First-principles data

Crystal & Case & Method & Remark & Result \\
\hline
amorphous SiO2 with a surface OH density of 4.1 nm⁻² & Si atom (in Cl4Si2; bonded to Cl and Si, and to 2 O of the surface) of the adsorbed product of the step O-H* + O-Si(SiCl3)Cl2* → (O)2Si(SiCl3)Cl* + HCl (earlier: Si2Cl6 binds at O-H and loses Cl as HCl; SiCl3 = trichlorosilyl), coverage 0.69 per nm² & r²SCAN ΔSCF on r²SCAN+rVV10 geometries & not checked against measurements; one small patch, and a learned potential made the glass; the surface is metastable, as it has a lower form; the product may have lower forms & Si 2p3/2 core-electron binding energy shift (ΔCEBE) relative to Si bound to 3 Cl and Si in an isolated Si2Cl6 molecule -0.64 eV; initial-state contribution to the Si 2p3/2 core-level shift relative to Si bonded to 3 Cl and Si in gas-phase Si2Cl6 -0.31 eV; final-state contribution to the Si 2p3/2 core-level shift relative to Si bonded to 3 Cl and Si in gas-phase Si2Cl6 -0.33 eV \\
Ru(0001), with a quarter layer of O in hcp hollows (2×2) & Si atom (in SiH; bonded to H, and to O and 3 Ru of the surface; one of 2 alike) of reacted Si2H6 (split into 2 × SiH2 (on O and Ru) and 2 × H (on Ru)), coverage 0.99 per nm² & RPBE ΔSCF on r²SCAN+rVV10 geometries & not checked against measurements; other products may be lower & work-function-corrected Si 2p3/2 BE shift (adsorbate-free surface Φ added) relative to Si bonded to 3 H and Si in gas-phase Si2H6 -0.86 eV \\
amorphous Al2O3 with a surface OH density of 7.2 nm⁻² & Si atom (in I3Si; bonded to 3 I, and to O of the surface) of reacted SiI4 (split into I3Si (on O) and I (with no bond to the surface)), coverage 0.90 per nm² & PBEsol ΔSCF on r²SCAN+rVV10 geometries & not checked against measurements; one small patch, and a learned potential made the glass; the surface is metastable, as it has a lower form; other products may be lower & Si 2p3/2 core-level shift with respect to Si bound to 4 I atoms in gaseous SiI4 -1.06 eV \\
clean amorphous InGaZnO4 surface & Si atom (bonded to 3 Cl and Si, and to O of the surface) of intact adsorbed Si2Cl6, coverage 0.86 per nm² & HSE06 ΔSCF on r²SCAN+rVV10 geometries & not checked against measurements; one small patch, and a learned potential made the glass; at best metastable, as a reacted form is lower & Si 2p3/2 core-electron binding energy shift (ΔCEBE) relative to Si bound to 3 Cl and Si in an isolated Si2Cl6 molecule -0.49 eV \\
clean RuAl(110) slab & Si atom (in C6H18N3Si; bonded to 3 N, and to Ru of the surface) of reacted SiH(NMe2)3 (split into C6H18N3Si (on Ru) and H (on Ru)), coverage 1.00 per nm² & PBEsol ΔSCF on r²SCAN+rVV10 geometries & not checked against measurements; other products may be lower & core-level Si 2p3/2 binding-energy shift (relative to Si bonded to H and 3 N in gaseous SiH(NMe2)3, after adding the adsorbate-free surface's work function) -0.79 eV \\
bare (111)-oriented iridium surface & Si atom (in H3NSi3; bonded to H and N, and to 2 Ir of the surface; one of 2 alike) of reacted trisilylamine (split into H3NSi3 (on Ir) and 6 × H (on Ir)), coverage 0.98 per nm² & RPBE ΔSCF on r²SCAN+rVV10 geometries & not checked against measurements; other products may be lower & Si 2p3/2 binding energy plus the adsorbate-free surface's work function, minus the 2p3/2 binding energy of Si bonded to 3 H and N in gaseous SiH3(NSi2H6) -1.54 eV \\
bare (111)-oriented copper surface & Si atom (bonded to 3 H and Cl, and to 2 Cu of the surface) of intact adsorbed SiH3Cl, coverage 1.14 per nm² & RPBE ΔSCF on r²SCAN+rVV10 geometries & not checked against measurements; at best metastable, as a reacted form is lower & Si 2p3/2 binding energy plus the adsorbate-free surface's work function, minus the 2p3/2 binding energy of Si bonded to 3 H and Cl in gaseous SiH3Cl -2.58 eV \\
(0001)-oriented β-Si3N4 with surface concentrations of 6.0 × 10¹⁴ NH2/cm² and 6.0 × 10¹⁴ NH/cm² & Si atom (in Cl4H2NSi2; bonded to N, Cl and Si, and to N of the surface) of the adsorbed product of the step N-Si(SiCl3)Cl2* + NH3 → N-Si(SiCl3)Cl(NH2)* + HCl (earlier: Si2Cl6 binds at N-H and loses Cl as HCl; SiCl3 = trichlorosilyl), coverage 0.67 per nm² & r²SCAN ΔSCF on r²SCAN+rVV10 geometries & not checked against measurements; the product may have lower forms & Si 2p3/2 core-electron binding energy shift (ΔCEBE) relative to Si bound to 3 Cl and Si in an isolated Si2Cl6 molecule -3.43 eV; initial-state contribution to the Si 2p3/2 core-level shift relative to Si bonded to 3 Cl and Si in gas-phase Si2Cl6 -2.63 eV; final-state contribution to the Si 2p3/2 core-level shift relative to Si bonded to 3 Cl and Si in gas-phase Si2Cl6 -0.80 eV \\
bare Si(100), with buckled dimers (p(2×2)) & Si atom (bonded to H and 3 N) of intact adsorbed SiH(NMe2)3, coverage 0.85 per nm² & HSE06 ΔSCF on r²SCAN+rVV10 geometries & not checked against measurements; at best metastable, as a reacted form is lower & core-level Si 2p3/2 binding-energy shift (relative to Si bonded to H and 3 N in gaseous SiH(NMe2)3) 1.92 eV \\
bare (110)-oriented molybdenum surface & Si atom (bonded to 2 H, and to 3 Mo of the surface) of intact adsorbed SiH4, coverage 0.89 per nm² & r²SCAN ΔSCF on r²SCAN+rVV10 geometries & not checked against measurements; partly dissociated, with a bond stretched by over 18%; at best metastable, as a reacted form is lower & XPS chemical shift of Si 2p3/2 vs. Si bonded to 4 H in SiH4(g) (adsorbate-free surface work function added) -2.38 eV; silicon 2p3/2 chemical shift (initial-state part, relative to silicon bonded to 4 H in SiH4 vapour, after adding the work function of the surface without adsorbates) 1.22 eV; screening contribution to the Si 2p3/2 binding energy shift with respect to Si bound to 4 H in gaseous SiH4, with the work function of the adsorbate-free surface added -3.60 eV \\
pristine monoclinic HfO2(-111) & Si atom (bonded to 2 N and 2 C) of intact adsorbed SiMe2(NMe2)2, coverage 0.76 per nm² & PBEsol ΔSCF on r²SCAN+rVV10 geometries & not checked against measurements; at best metastable, as a reacted form is lower & change in Si 2p3/2 binding energy from that of Si bonded to 2 N and 2 C in bis(dimethylamino)dimethylsilane (BDMADMS) vapour 0.80 eV \\